Simulation summary

HfVSi2O7 (space group C2), calculated at 300 K; r2SCAN+U; 50% thermal conductivity accumulation frequency at 100 nm grain size 80 cm⁻¹; 90% thermal conductivity accumulation frequency at 100 nm grain size 284 cm⁻¹
TiGeMoO6 (space group P-31c), at 300 K; r2SCAN+U; 50% thermal conductivity accumulation frequency at 100 nm grain size 119 cm⁻¹; 90% thermal conductivity accumulation frequency at 100 nm grain size 271 cm⁻¹